Calculated properties

| formula | space group | method | theoretical min. direct gap [eV] | theoretical SOC-corrected band gap [eV] |
|---|---|---|---|---|
| WSb₆O₁₂ | R3̄ | hybrid DFT (HSE06) | 3.59 | 3.43 |